SnPbAg₂S₄ [I222] by r2SCAN+rVV10 → formation energy from the elements -0.38 eV atom⁻¹
Rh₂B [Pnnm] by r²SCAN → bulk modulus B 254 GPa
Ir₅Y₂P₂ [R-3m] by r²SCAN → calculated bandgap 0.00 eV
DyLi₃S₃ [Pm], compare: mixture by LDA against the same mixture relaxed again → E(compound) − E(competing-phase mixture) in DFT-LDA 47 meV per atom